According to HSE06, cubic Cs₂HgGeCl₆ in Fm3̄m has a formation energy from the elements of -1.3 eV atom⁻¹.

At the optB88-vdW level, monoclinic Au₃Cu₂ in C2/m (remark: doubtful: it includes the strain energy of another functional's geometry) shows a formation energy from the elements of 0.0 eV atom⁻¹.

According to rVV10, trigonal Sn₃SeS₅ in P3m1 has a formation energy from the elements of -0.5 eV atom⁻¹.

At the vdW-DF-cx level, MgSi in Pnma shows a formation energy from the elements of -0.1 eV atom⁻¹.

According to HSE06, trigonal HfTa₃Nb₂C₆ in P3m1 (remark: doubtful: it includes the strain energy of another functional's geometry) has a formation energy from the elements of -0.8 eV atom⁻¹.

According to PBEsol, rhombohedral Ca₂AgO₆I in R3 has a formation energy from the elements of -1.6 eV atom⁻¹.

At the r2SCAN level, Sr6SeSTe4 in C2/m shows a formation energy from the elements of -2.1 eV atom⁻¹.

According to SCAN, rhombohedral Cs₃Ag₃P₂ in R3̄m (remark: doubtful: it includes the strain energy of another functional's geometry) has a formation energy from the elements of -0.4 eV atom⁻¹.